Calculated properties

[r²SCAN] amorphous In-Ga oxide (In:Ga = 1:2), Ga atom (with a share of the trapped electrons; neighbours O at 1.87, 1.89, 1.96 and 1.98 Å; nearest metal In at 2.71 Å; 1.7 Å from the defect) at an O vacancy (charge 0; the missing O was bonded to 1 In and 2 Ga; nearest metals Ga at 1.7 Å, In at 1.8 Å, Ga at 2.4 Å, Ga at 3.4 Å and Ga at 3.4 Å) (remark: not checked against measurements; a learned potential made the glass; it may ionize in a larger cell; with the core hole its sign may differ): initial-state Ga 1s binding-energy shift (relative to its element's mean in the defect-free film) = -0.39 eV, initial-state Ga 1s binding-energy shift (relative to the same atom without the defect) = 0.07 eV
[r²SCAN] non-crystalline In–Ga–Zn oxide with [In]:[Ga]:[Zn] = 1:4:1, Ga atom (bonded to 5 O; to 6 O without the defect; 2.36 Å from the defect) at an O vacancy (charge 0; the missing O was bonded to 1 In, 1 Ga and 2 Zn; nearest metals Zn at 1.7 Å, In at 1.7 Å, Zn at 1.8 Å, Ga at 2.4 Å and Ga at 3.6 Å) (remark: not checked against measurements; a learned potential made the glass; with the core hole its sign may differ): initial-state Ga 1s binding-energy shift (relative to its element's mean in the defect-free film) = 0.61 eV, initial-state Ga 1s binding-energy shift (relative to the same atom without the defect) = 0.26 eV
[r²SCAN] amorphous gallium-zinc oxide (1:1 Ga:Zn), Ga atom (bonded to 4 O and 1 H; to 4 O without the defect; 1.86 Å from the defect) at an O vacancy with one H 2.4 Å away (charge -1; as H on metal; the missing O was bonded to 1 Ga and 2 Zn; the metals nearest to the vacant site are Ga at 1.4 Å, Zn at 1.6 Å, Zn at 1.7 Å, Ga at 3.3 Å and Ga at 3.4 Å) (remark: not checked against measurements; a learned potential made the glass; metals trap two of the electrons; without the cell's charged background, about 0.2 eV higher per unit of positive charge; with the core hole its sign may differ): initial-state Ga 1s binding-energy shift (relative to its element's mean in the defect-free film) = -0.39 eV, initial-state Ga 1s binding-energy shift (relative to the same atom without the defect) = -0.45 eV
[r²SCAN] amorphous Ga-Zn oxide (Ga:Zn = 5:1), Ga atom (bonded to 4 O; 3.70 Å from the defect) at interstitial H (charge -1; as a hydroxyl; nearest metals Ga at 2.4 Å, Ga at 2.5 Å, Ga at 2.6 Å, Ga at 2.6 Å and Ga at 2.9 Å) (remark: not checked against measurements; a learned potential made the glass; metals trap two of the electrons; includes a lasting rearrangement of the glass; without the cell's charged background, about 0.2 eV higher per unit of positive charge; with the core hole its sign may differ): initial-state Ga 1s binding-energy shift (relative to its element's mean in the defect-free film) = 0.03 eV, initial-state Ga 1s binding-energy shift (relative to the same atom without the defect) = -0.03 eV
[r²SCAN] amorphous Ga-Zn oxide (Ga:Zn = 2:1), Ga atom (bonded to 5 O; 3.31 Å from the defect) at an O vacancy holding one H (charge -1; as H on metal; the missing O was bonded to 3 Ga; nearest metals Ga at 1.7 Å, Ga at 1.8 Å, Ga at 2.2 Å, Zn at 2.9 Å and Ga at 3.1 Å) (remark: not checked against measurements; a learned potential made the glass; metals trap two of the electrons; without the cell's charged background, about 0.2 eV higher per unit of positive charge; with the core hole its sign may differ): initial-state Ga 1s binding-energy shift (relative to its element's mean in the defect-free film) = 0.08 eV, initial-state Ga 1s binding-energy shift (relative to the same atom without the defect) = -0.11 eV
[r²SCAN] non-crystalline In–Ga–Zn oxide with [In]:[Ga]:[Zn] = 3:2:1, Ga atom (bonded to 5 O; 2.62 Å from the defect) at an O vacancy (charge +2; the missing O was bonded to 2 In, 1 Ga and 1 Zn; nearest metals In at 2.4 Å, In at 2.5 Å, Ga at 2.6 Å, Zn at 2.9 Å and Zn at 3.0 Å) (remark: not checked against measurements; a learned potential made the glass; without the cell's charged background, about 0.2 eV higher per unit of positive charge; with the core hole its sign may differ): initial-state Ga 1s binding-energy shift (relative to its element's mean in the defect-free film) = -0.12 eV, initial-state Ga 1s binding-energy shift (relative to the same atom without the defect) = -0.15 eV
[r²SCAN] amorphous Ga2O3, Ga atom (bonded to 4 O; 2.71 Å from the defect) at an O vacancy (charge +2; the missing O was bonded to 3 Ga; nearest metals Ga at 1.4 Å, Ga at 2.0 Å, Ga at 2.3 Å, Ga at 2.7 Å and Ga at 3.3 Å) (remark: not checked against measurements; a learned potential made the glass; without the cell's charged background, about 0.2 eV higher per unit of positive charge; with the core hole its sign may differ): initial-state Ga 1s binding-energy shift (relative to its element's mean in the defect-free film) = -0.36 eV, initial-state Ga 1s binding-energy shift (relative to the same atom without the defect) = 0.16 eV
[r²SCAN] amorphous indium-gallium oxide (3:1 In:Ga), Ga atom (neighbours O at 1.82, 1.85 and 1.86 Å; H at 1.56 Å; nearest metal Ga at 3.02 Å; 1.56 Å from the defect) at an O vacancy holding one H (charge +1; as H on metal; the missing O was bonded to 2 In and 2 Ga; nearest metals Ga at 1.9 Å, In at 2.3 Å, Ga at 2.4 Å, In at 2.5 Å and Ga at 3.4 Å) (remark: not checked against measurements; a learned potential made the glass; the structure isn't a minimum in HSE06; includes a lasting rearrangement of the glass; without the cell's charged background, about 0.2 eV higher per unit of positive charge; with the core hole its sign may differ): initial-state Ga 1s binding-energy shift (relative to its element's mean in the defect-free film) = 0.01 eV, initial-state Ga 1s binding-energy shift (relative to the same atom without the defect) = 0.13 eV